Simulation summary

LaBiFe2O6 (R3) by r2SCAN+rVV10 → magnetic moment 0.00 μB/atom